crystal	system	theory	remark	energetically favored charge state across the whole bandgap of monolayer (ML) WS₂ [e]
sulfur vacancy with an added oxygen atom near the interface of amorphous HfO₂ deposited on monolayer WS₂	1.5 Å inside the WS₂ monolayer, measured from interface 1	HISS	one site in one model; shallow levels aren't counted	0.00